Computed values

compound & system & functional & remark & result \\
\hline
amorphous Ga-Zn oxide (Ga:Zn = 1:1) & Zn atom (bonded to 4 O at 1.92 to 2.08 Å), defect-free, quenched sample 1 & r2SCAN meta-GGA & such values missed their lab check; a learned potential made the glass & ⁶⁷Zn C_Q 20.4 MHz; electric-field-gradient (EFG) asymmetry η 0.82 \\
scandium-doped wurtzite AlN, 50% of cation sites, column-ordered along the c direction & stress-free conditions, Al$_{24}$Sc$_{24}$N$_{48}$ computational cell, 48 formula units reversing polarization by the lowest-barrier unconstrained path located & DFT (PBEsol) & not checked against measurements & transition-state energy for polarization switching, relative to the initial polar state 11.6 meV per formula unit \\